First-principles data

[r2SCAN+rVV10] MnTc2O8 (space group C2/m, monoclinic): average electron effective mass = 1.70 m_0
[r2SCAN] Zn7(SO4)2(OH)10 (space group P-1, triclinic): average electron effective mass = 0.45 m_0
[r2SCAN] La3Cd2Sb3O14 (space group R-3m, rhombohedral): average electron effective mass = 0.39 m_0
[r2SCAN] KAgSO4 (space group P31c, trigonal): average electron effective mass = 0.61 m_0
[r2SCAN+U] NaCeTi2O6 (space group R32, rhombohedral): average electron effective mass = 0.97 m_0
[r2SCAN+rVV10] LaPmBr5 (space group P21/m): average electron effective mass = 2.40 m_0
[r2SCAN] K2NpSnO6 (space group Fm-3m): average electron effective mass = 1.30 m_0
[r2SCAN] hafnium selenite (Hf(SeO3)2) (space group P2_1/c, monoclinic): average electron effective mass = 1.10 m_0
[r2SCAN] Sr2PtRhO6 (space group C2/m, monoclinic): average electron effective mass = 13.00 m_0
[r2SCAN+rVV10] Al2Se2S (space group Imm2, orthorhombic): average electron effective mass = 0.39 m_0
[r2SCAN+rVV10] C12H13IN2O4 (space group P21): average electron effective mass = 3.80 m_0
[r2SCAN] Li2CeScSe4 (space group P2/m): average electron effective mass = 0.70 m_0